{"compound": "BaGd₂Se₃", "space_group": "C2/m, #12", "method": "PBEsol", "bulk modulus B0 [GPa]": 63}
{"compound": "Lu₃O₄At", "space_group": "P4/mmm, #123", "method": "PBEsol", "bulk modulus B0 [GPa]": 75}
{"compound": "YScGe", "space_group": "I4/mmm", "method": "PET-OMat-S (machine-learned potential)", "bulk modulus B0 [GPa]": 67}
{"compound": "In₂Al₄As₅Sb", "space_group": "P3m1, #156", "method": "r²SCAN", "bulk modulus B0 [GPa]": 65}